First-principles data

| Formula | Space group | System | Method | Remark | Result |
|---|---|---|---|---|---|
| H-covered 4H-SiC(0001) with one adatom bound to each topmost Si | - | etch step (*C)2SiF2 + HF(g) → (*C)SiF3 + *CH (HF breaking the Si-C back bond; once the site has reacted with 1 HF), cell area 0.98 nm² | rev-vdW-DF2//r2SCAN+rVV10 | r2SCAN+rVV10 missed its lab check on barriers; on the hexagonally stacked one of this polytype's two terraces; other bonds change too | reverse barrier height 2.61 eV |
| dried amorphous SiO2 substrate with exposed, strained silicon sites and 1.4 × 10¹⁴ free OH groups per cm² | - | surface O atom (bonded to Si, and to C of the adsorbate; 1.9 Å below the adsorbate-free surface's top heavy atom) beside reacted hexafluorobutadiene (inserted into a surface Si-O bond), coverage 0.69 × 10¹⁴ cm⁻² | r2SCAN on r2SCAN+rVV10 geometries | one small patch, and a learned potential made the glass; the surface is metastable, as it has a lower form; other products may be lower | ground-state partial charge on O from Bader analysis -1.42 e; Bader charge of O with the core hole (hole charge included) -0.80 e |
| amorphous In-Ga-Zn oxide (In:Ga:Zn = 1:3:6) | - | Zn atom (bonded to 4 O at 1.91 to 2.05 Å) (the higher in coupling of 2 such), defect-free, quenched sample 4 | r2SCAN with semicore states | such values missed their lab check; a learned potential made the glass | ⁶⁷Zn quadrupolar coupling constant C_Q 35.4 MHz |
| wurtzite AlN | P63mc, No. 186 | aluminum-site vacancy (V_Al), lowest-energy configuration for each charge state | DD-r2SCAN | not checked against measurements | relaxation volume in charge state -3 with the Fermi level at the valence band maximum 7.0 Å³; V_rel (q = -3, EF = CBM) -14.1 Å³; linear strain dependence of the formation energy under in-plane biaxial tension on (001), defect charge -3, Fermi level pinned at the valence band edge -540 meV/%; formation energy change per unit tensile strain under [100] uniaxial stress, q = -3, EF at the valence band maximum -192 meV/% |
| hexagonal tantalum nitride (TaN) | P-6m2, No. 187 | free-standing (0001) slab, 2.16 nm thick,, 15 atomic planes thick, tantalum outermost on each side | DFT-r2SCAN | magnetic here, unlike the bulk, perhaps spuriously; functionals differ widely on its moments; another spin state competes | g(EF), electronic density of states per atom at the Fermi level 0.175 states/(eV atom) |
| (10-11) symmetric tilt boundary about the [1-210] axis in hexagonal close-packed Re | - | - | RPBE | not checked against measurements | work of separation 5.96 J/m² |
| clean Si0.75Ge0.25(001)-2×1, strained to the lattice of Si (−1.0%) | - | reaction SiH2Cl2(g) → SiHCl2* + H* (dissociative adsorption) at the two atoms of one dimer (bare Ge and bare Ge), 2.36 nm² cell | transition-state theory on rev-vdW-DF2//r2SCAN+rVV10 | r2SCAN+rVV10 missed its lab check on barriers; one random arrangement of the alloy | log10(k/s⁻¹) from the adsorbed state at 800 °C 9.0; log10(k/s⁻¹) from the adsorbed state at 1000 °C 9.5 |
| CH adsorbed on Si-terminated TiSi(210) (axes b < c < a) | - | - | rev-vdW-DF2 | - | net charge of the adsorbed species by Bader analysis -1.43 e; Δφ on adsorption at 0.97 nm² per adsorbate -0.04 eV; largest harmonic frequency of the adsorbed species 3011 cm^-1 |
| aqueous equilibrium [CoCl5(H2O)]²⁻ ⇌ [CoCl5(OH)]³⁻ + H⁺ | - | - | LC-ωPBE-D3(BJ)/SMD//B3LYP-D4 with no outer waters and a literature proton hydration energy | the same calculation in ωB97M-V/SMD missed its lab check; the method's mean absolute error on like measurements is 4.1 log units; a closed shell was kept, though an open one is lower; a species may have a lower form | −log Ka at 25 °C 19.9 |
| α-AlF3(01-12) with one extra AlF3 formula unit | - | ligand transfer F* + Hacac → acac* + HF, which hands acac to the added Al atom (originally bonded to 5 F), 1.92 nm² supercell | r2SCAN+rVV10 | - | new O–Al bond length in the product 1.73 Å |
| the gas-phase dissociative ionization e⁻ + IrO4 → IrO3 + O⁺ + 2 e⁻ | - | - | CCSD(T)//ωB97X-D3(BJ) | not checked against measurements; some of this molecule's thresholds have a large triples correction; spin-contaminated | reaction threshold energy from thermochemistry at 0 K 16.13 eV |
| Cu2O(100) model of the Cu native oxide, with 5.6 bridging OH sites per nm² | - | reaction [C4H9O3P]H* + HfCl4 → [C4H9O3P]HfCl3* + HCl at a full inhibitor layer of butylphosphonic acid (bound by BuPO3H2 + OH* → PC4H10O3* + H2O; 5.6 per nm²), less one molecule per cell,, surface cell area 1.43 nm² | r2SCAN+rVV10 | not checked against measurements; a chelated product may be lower; the reference layer relaxed to a lower form | ΔE_rxn (separated reactants → separated products) 0.80 eV |